N replacing O, plus added H, near the interface of an amorphous HfO2 layer on amorphous In3GaZn2O8 (distance from interface 1 into the amorphous In3GaZn2O8: 0.5 Å) was studied in DFT-r2SCAN (remark: one site in one model; the glass itself may hold the carrier; the passivant doesn't stay bonded at the defect; includes a wider rearrangement of the stack; the same calculation in HSE06 missed its lab check), where its Et − Ev (+6/0), a-In3GaZn2O8 equals 0.39 eV. Tin on the nitrogen site in Nb2N (P-31m, No. 162) (lowest-energy inequivalent site) was studied in DFT-r2SCAN, where its Bader charge on Sn equals -1.02 e, its local magnetic moment on Sn equals 0 μB, its relaxation volume equals 25.4 Å3, its d_min(Sn-Nb) equals 2.55 angstrom and its d_min(Sn-N) equals 3.17 angstrom. the gas-phase protolysis Ni(CH2CHCH2)Cp + (CH3)3CNH2 → Ni((CH3)3CNH)Cp + CH3CHCH2 was studied in ωB97X-D3(BJ), where its ΔS of reaction at 1 bar and 298 K equals 34.2 J/(mol K) and its zero-point vibrational energy contribution to the heat of reaction equals -6.9 kJ/mol. Magnesium on the aluminum site neighboring zinc on the aluminum site in w-AlN (charge -1, spin 1/2, about Cs symmetry, nucleus: Al with 4 N at 1.85 to 1.91 Å, 2.97 Å from the atom with the most spin) was studied in DFT-HSE06, where its quadrupole coupling constant CQ(²⁷Al) equals -4.22 MHz, its electric field gradient asymmetry parameter equals 0.43, its Voronoi atomic spin population ρ equals -0.003 electrons, its local p-channel spin population (PAW-sphere projection) equals -0.001 electrons and its d contribution to the site's PAW-sphere spin magnetisation equals -0.001 electrons. Within PW6B95-D3(BJ)//ωB97X-D3(BJ), the pre-reaction complex of the gas-phase protolysis Hf(CH3O)(NH2)3 + NH3 → Hf(NH2)4 + CH3OH (total electron spin 0) (remark: not checked against measurements) is found to have a relative enthalpy at 298 K (vs. separated reactants) of -48.2 kJ/mol. Within HSE06 on r2SCAN geometries, an O atom (bonded to 1 In and 2 Ga at 1.83 to 2.16 Å) (the lower in coupling of 2 such) in amorphous indium-gallium oxide (1:1 In:Ga) (quenched sample no. 6, free of defects) (remark: such values missed their lab check; a learned potential made the glass) is found to have a ¹⁷O quadrupole coupling constant (C_Q) of 5.43 MHz. A phosphorus interstitial in IrSi (Pnma, No. 62) (host Si forced off its site and replaced there by P, exposed to 1 bar PH3 + 1 bar H2, compound formation suppressed) was studied in PBEsol on rescaled r2SCAN geometries (remark: not checked against measurements; the lowest interstitial has a host atom off its site, which may take a high barrier to reach; in the undisturbed crystal it would dissolve less, bind to vacancies more strongly and perhaps move faster), where its log10 of the equilibrium concentration of dissolved P in atoms per host atom at 100 °C equals -25.8, its log10 of the equilibrium concentration of dissolved P in atoms per host atom at 400 °C equals -13.9 and its log10 of the equilibrium concentration of dissolved P in atoms per host atom at 800 °C equals -8.3. An In atom (bonded to 4 O and 1 H; to 4 O without the defect; 2.01 Å from the defect) at interstitial H (charge -1; as H on metal; nearest metals Zn at 1.8 Å, In at 2.0 Å, In at 3.3 Å, In at 3.3 Å and In at 3.4 Å) in amorphous indium-zinc oxide (5:1 In:Zn) was studied in HSE06 on r2SCAN geometries (remark: such values missed their lab check, which had only other elements; a learned potential made the glass; usually not the lowest form at this charge), where its ¹¹⁵In C_Q equals -221 MHz. Intact adsorbed NF3 on bare Co(0001) slab (adsorption density 1.19 nm⁻²) was studied in r2SCAN on r2SCAN+rVV10 geometries (remark: at best metastable, as a reacted form is lower), where its work function with the adsorbate present equals 4.82 eV. Within transition-state theory with Eckart tunneling on PBE0-D3(BJ)//ωB97X-D3(BJ), the bimolecular gas-phase exchange Mo(C2H5)Cl3 + Zn(C2H5)2 → Mo(C2H5)2Cl2 + Zn(C2H5)Cl (remark: not checked against measurements; overstated, as the saddle lies below the reactants) is found to have a log₁₀[k∞(100 °C)/(cm³ molec⁻¹ s⁻¹)] of -18.0, a log₁₀[k∞(200 °C)/(cm³ molec⁻¹ s⁻¹)] of -17.8, a log₁₀[k∞(300 °C)/(cm³ molec⁻¹ s⁻¹)] of -17.6 and a log₁₀[k∞(400 °C)/(cm³ molec⁻¹ s⁻¹)] of -17.4. Zirconium on the yttrium site neighboring a hydrogen interstitial in cubic Y2O3 (charge 0, on the Y site with 6 O at 2.28 Å, atom: O with 1 Zr at 2.15 Å and 3 Y at 2.30 to 2.39 Å, 2.1 Å from the defect) was studied in DFT-r2SCAN, where its ground-state Bader charge of O equals -1.44 e and its Δq_Bader(O) relative to the pristine bulk equals 0.03 e. the reaction MoH2Cp2* → MoH2(Cp)* + (Cp)* on Mo(110) precovered with 4.6 NH per nm² (slab cell with a surface area of 1.75 nm²) was studied in rev-vdW-DF2 (remark: this method missed its lab check on clean surfaces' barriers; an adsorbate's ring lies on the surface, and has nearly left its metal), where its Ea from the adsorbed reactant equals 0.39 eV. Aluminum on the silicon site neighboring vanadium on the silicon site in 4H-SiC (4H polytype, charge -1, spin 1/2, on the hexagonal site of Si and the quasi-cubic site of Si, about Cs symmetry, nucleus: Si with 4 C at 1.85 to 1.90 Å, 3.11 Å from the atom with the most spin, mean of 2 alike) was studied in r2SCAN on HSE06 geometries, where its Voronoi atomic spin population ρ equals 0.010 electrons. interstitial N at the (101) twin boundary in MnP-type NiSi (one solute atom per 1.01 nm²) was studied in DFT-r2SCAN (remark: not checked against measurements; the fracture surfaces are metastable), where its change in ideal work of separation per segregant atom, Rice-Wang thermodynamic model, segregant at its most favourable site on either fracture surface (negative if embrittling) equals -0.87 eV and its segregation-induced change in ideal work of fracture per unit area, solute at its most stable site on either fracture surface equals -0.14 J/m2. Zinc on the silicon site in beta-Si3N4 (neutral defect with 2 unpaired electrons, concentration 1 × 10²⁰ cm⁻³) was studied in HSE06 (partly with r2SCAN force constants) + T-matrix and Boltzmann transport (remark: the same calculation in r2SCAN missed its lab check; leaves out scattering by the defect's spin or reorientation; this method makes the pure crystal's conductivity far too high; the force constants are rough), where its average phonon-defect relaxation rate 1/τ at 2 THz, force-constant change only equals 2.2 ns⁻¹, its average phonon-defect relaxation rate 1/τ at 3 THz, force-constant change only equals 28 ns⁻¹, its average phonon-defect relaxation rate 1/τ at 4 THz, force-constant change only equals 44 ns⁻¹, its average phonon-defect relaxation rate 1/τ at 6 THz, force-constant change only equals 270 ns⁻¹, its average phonon-defect relaxation rate 1/τ at 8 THz, force-constant change only equals 200 ns⁻¹ and its average phonon-defect relaxation rate 1/τ at 12 THz, force-constant change only equals 160 ns⁻¹. the first transition state in the aqueous cleavage of the Si-O bond of Si(CH2SiH3)(OH)2-OSiH3 (a cluster model of a low-k film or a silane's monolayer) by HF2⁻ (3 further explicit waters, etchant at 1 mol/L, associative path; at this point: Si-F forms) was studied in B3LYP-D4/C-PCM, where its r(Si–O_leaving) equals 1.705 angstrom, its imag. freq. (abs. value) equals 112 cm⁻¹, its length of the forming Si–F bond equals 2.087 angstrom and its attack angle relative to the bond to the leaving group equals 176 °. Within DD-PBE0 on HSE06 geometries, Sr on La's site next to Y on La's site in hexagonal La2O3 (P-3m1) (charge 0, spin 1/2, about C1 symmetry, nucleus: Y with 6 O at 2.21 to 2.47 Å, part of the defect, 2.42 Å from the atom with the most spin) (remark: a lower, rearranged state exists) is found to have a Voronoi atomic spin population ρ of -0.014 electrons. the wet-etch reaction in which NH2O⁻(aq) breaks the Si-Si bond of silicon native oxide modeled as a SiH(OSiH3)(SiH3)-SiH3 cluster (3 added explicit waters, c(etchant) = 1 mol/L, along the associative path) was studied in ωB97M-V/SMD//B3LYP-D4 (remark: this method missed its lab check; the change with temperature is unreliable), where its maximum Gibbs energy rise from the reactants or any minimum to a later transition state at 80 °C equals 56.0 kJ/mol and its log10 of the pseudo-first-order Eyring rate constant per bond in s⁻¹ at 80 °C and 1 mol/L etchant equals 4.6. Within DFT-PBEsol, RuSi (Pm-3m, No. 221) (under negative hydrostatic pressure) is found to have a hydrostatic tensile stress at a mean linear strain of 0.8% of 6.19 GPa, a hydrostatic tensile stress at a mean linear strain of 2% of 14.3 GPa and a hydrostatic tensile stress at a mean linear strain of 4% of 24.6 GPa. Within rev-vdW-DF2//r2SCAN+rVV10, the reaction N-H* + Sn(NMe2)4 → N-Sn(NMe2)3* + HNMe2 (first ligand exchange) on TiN(111) capped by a complete NH layer occupying the next N layer's sites (in-plane supercell area 0.93 nm²) (remark: r2SCAN+rVV10 missed its lab check on barriers; a lower path may exist; a structure isn't fully relaxed; the saddle covers only part of the step) is found to have a surface reaction barrier from the adsorbed reactant, E_act of 0.77 eV, a ΔE‡ measured from the infinitely separated reactants of 0.02 eV, a reverse activation barrier measured from the adsorbed final state of 1.29 eV and a ΔE‡_overall, largest rise from any state to a subsequent one, desorption step included of 0.77 eV. gaseous SiCpCl3 (name: trichloro(cyclopentadienyl)silane) was studied in binary-encounter-Bethe (BEB) theory on G0W0 levels//ωB97X-D3(BJ) (remark: not checked against measurements), where its total electron-impact ionization cross section at 70 eV equals 24.6 Å², its total electron-impact ionization cross section at 100 eV equals 23.6 Å², its total electron-impact ionization cross section at 200 eV equals 18.3 Å², its total electron-impact ionization cross section at 500 eV equals 10.5 Å² and its total electron-impact ionization cross section at 1000 eV equals 6.31 Å². Within RPBE-D3//r2SCAN+rVV10, SiH2Cl2 on a clean Ge(111) slab with a (2×2) adatom–rest-atom structure (molecular adsorbate, areal density 0.60 nm⁻²) (remark: the same calculation in r2SCAN+rVV10 missed its lab check; at best metastable, as a reacted form is lower in r2SCAN+rVV10) is found to have an adsorption energy (negative if bound) of -0.38 eV. The reaction La-O + H2 → La-H + H-O of one molecule with one La-O bond in amorphous LaAlO3 network (at a representative 2.5 Å La–O bond, with the attacked La coordinated by 8 O, and the leaving O by 1 Al and 3 La at 92°, 98° and 104° to that bond) was studied in transition-state theory on r2SCAN+rVV10 (remark: not checked against measurements; a learned potential made the glass; other bonds change too; the search is unsure in glasses with a metal; includes the molecule's move from another atom, where it may react more easily; leaves out any barrier to the bond's final parting; no tunnelling or back reaction), where its log10 of the rate constant in s⁻¹ from the pre-reaction complex at 400 °C equals 7.1 and its log10 of the rate constant in s⁻¹ from the pre-reaction complex at 900 °C equals 9.5. As_In at the In core of the 30° Shockley partial dislocation in InP (F-43m, No. 216) (Burgers vector 1/6⟨112⟩, line along ⟨110⟩, glide plane (111), core structure: glide set, with its core atoms paired along the line, one defect per 16.7 Å of line) was studied in HSE06 on r2SCAN geometries (remark: the same calculation in r2SCAN missed its lab check in Si), where its defect–dislocation binding energy for q = 0, positive for attraction equals 1.18 eV.